DFT results

According to DFT-LDA, an atomically thin sheet of Sb2O2ClBr (uniaxial strain εyy = +4.8%, y in-plane and ⊥ shortest lattice vector) has a hole mass (harmonic mean over directions) of 0.908 m_e.

According to r2SCAN meta-GGA, Ag3Sb (Pmm2) (+0.5% (001) biaxial strain) has a density of states within about 0.2 eV of the Fermi level of 0.286 states/eV per atom, a mean Fermi velocity of 9.371 10⁵ m/s, an energy relative to the unstrained cell of 0.313 meV/atom and a mean in-plane stress, positive in tension of 0.460 GPa.